First-principles data

Crystal  Symmetry  System  Method  Remark  Mean electron mass [m_e]
InYAl2N4  P-42m  -  PBEsol  -  0.22
AlInO3  P6_3/mmc, No. 194  +2% biaxial strain in (10-10), no Poisson relaxation  PBE  -  0.25
ZrTiO4  I-4m2  -1% biaxial strain in the (001) plane  r2SCAN  -  0.83
MoSe3TeW  P3m1, No. 156  -2.4% [0001] uniaxial strain  PBE+D3(BJ)  -  0.47
O6PbSnTi2  P4/mmm, No. 123  -  PBEsol  doubtful  0.64
SbFeO3  R3m  +1.5% uniaxial strain along [0001]  PBE  -  3.31
BaO6PbZr2  Pmm2, No. 25  -  RPBE  -  0.70
Br2CdH2K2  P4/mmm, No. 123  -  AM05+U  -  0.48